Simulation summary

[r²SCAN+rVV10] Pb(111) on Mo2C(111) (ζ-Fe2N structure): ideal work of separation = 2.02 J/m², adhesion energy Wad (capped at twice the metal's surface energy) = 0.93 J/m², Young's contact angle = 0 degrees, metal–substrate distance = 1.69 Å
[r²SCAN+rVV10] cubic BP(111)B grown on hexagonal MoSe2(0001): ideal work of separation = 0.45 J/m², closest atomic contact across the interface = 3.39 Å, interface dipole (ID) = 0.50 eV
[r²SCAN+rVV10] L-Mg2NF(001) grown on rhombohedral Ba3As2O8(0001): ideal work of separation = 0.58 J/m², closest atomic contact across the interface = 2.12 Å, interface dipole (ID) = 1.71 eV
[r²SCAN+rVV10] chalcopyrite AgAlTe2(101) grown on half-Heusler ThNiSn(110): ideal work of separation = 1.37 J/m², closest atomic contact across the interface = 2.52 Å, interface dipole (ID) = 0.92 eV